optB88-vdW run on YCuBC in No. 129 finished: density of states within about 0.4 eV of the Fermi energy = 0.275 states/eV per atom
optPBE-vdW run on ordered Hf3Te0.75S0.25 in No. 1 finished: density of states within about 0.4 eV of the Fermi energy = 0.704 states/eV per atom, mixing enthalpy with respect to I-4 Hf3Te and I-4 Hf3S = 18.94 meV/atom
vdW-DF2 run on NpOs2Si2 in I4/mmm, Pt substituting for Os, 1 in 10 finished: density of states within about 0.4 eV of the Fermi energy = 0.985 states/eV per atom, spin polarization near the Fermi level = 48.63 %, total magnetic moment per cell = 16.63 μ_B, highest spin magnetic moment among all atomic sites = 3.421 μ_B
PBEsol run on cesium silver lead chloride Cs2AgPbCl6 in No. 139 finished: density of states within about 0.4 eV of the Fermi energy = 0.154 states/eV per atom